First-principles data

V9S8 (space group P1) was studied in TM (remark: doubtful: the average over energy may be far from the value at the Fermi level itself, and can even change the other way), where its density of states within about 0.4 eV of the Fermi energy equals 0.603 states/eV per atom.
Within LDA, the (001) surface of YCu4 (space group I4/mmm) (4.4 Å film) (remark: doubtful: it includes the strain energy of another functional's geometry) is found to have an E_surf of 1.67 J/m2.